Simulation summary

According to rSCAN, tetragonal BaAl₂HfO₆ (P4/mmm) has a calculated smallest direct gap of 2.978 eV.